## BiO₁₁Sr₂V₃ (#2)
DFT (r2SCAN) results
hole mass (at 8° from b): 2.7 m_e
hole mass (at 17° from a): 18 m_e

## Cl₆GaTlZr (#163)
r²SCAN+rVV10 results
hole mass (in the ab plane): 3.6 m_e
hole mass (along c): 4.5 m_e

## Cl₆NaScZn (#163)
r²SCAN+rVV10 results
hole mass (in the ab plane): 5.5 m_e
hole mass (along c): 7.1 m_e

## cobaltous sulfide (CoS) (#83)
DFT (r2SCAN) results
hole mass (in the ab plane): 16 m_e
hole mass (along c): 11 m_e